Calculated properties

An Al atom (bonded to 2 Cl and C, and to 3 Ir of the surface) of intact adsorbed AlMeCl2 on bare Ir(111) slab (coverage 0.98 × 10¹⁴ cm⁻²) was studied in r²SCAN+rVV10, where its length of the shortest aluminum–chlorine bond equals 2.11 angstrom, its longest Al–Cl bond length equals 2.24 angstrom, its Al-C bond distance equals 2.27 angstrom, its minimum adsorbate–substrate bond length d(Al–Ir) equals 2.44 angstrom, its largest Al(adsorbate)–Ir(surface) bond distance equals 2.92 angstrom and its height z (z = 0 at the top heavy atom of the adsorbate-free surface) equals 2.1 angstrom.
An Al atom (bonded to 3 Cl, and to O of the surface) of intact adsorbed AlCl3 on bare MgO(100) (coverage 0.71 per nm²) was studied in r²SCAN+rVV10, where its length of the shortest aluminum–chlorine bond equals 2.12 angstrom, its longest Al–Cl bond length equals 2.15 angstrom, its bond length between adsorbate Al and surface O equals 1.78 angstrom and its height z (z = 0 at the top heavy atom of the adsorbate-free surface) equals 2.2 angstrom.